Computed values

formula, space group, case, functional, remark, axial part (A∥ − A_iso)/2 of the niobium-93 hyperfine tensor [MHz]
β-Ga2O3, C2/m, "Nb on Ga's site, charge +1, spin 1/2, on the Ga site with 6 O at a mean 2.00 Å, about Cs symmetry, nucleus: Nb with 6 O at 1.97 to 2.14 Å, part of the defect and with the most spin", PBEsol on HSE06 geometries, "transition-metal guests' couplings missed their lab check; the orbital term is left out, and may be large", -95.1
MgO, Fm-3m, "Nb on Mg's site, charge +1, spin 1, about D4h symmetry, nucleus: Nb with 6 O at 2.11 to 2.18 Å, part of the defect and with the most spin", DD-PBE0 on HSE06 geometries, "transition-metal guests' couplings missed their lab check; the orbital term is left out, and may be large", 49.0
monoclinic zirconium oxide, -, "Hf_Zr-Nb_Zr pair, charge -1, spin 1, about C1 symmetry, nucleus: Nb with 7 O at 2.11 to 2.28 Å, part of the defect and with the most spin", r²SCAN on HSE06 geometries, "transition-metal guests' couplings missed their lab check; the orbital term is left out, and may be large; in a test radical the isotropic part was over 25% off the all-electron value", 22.5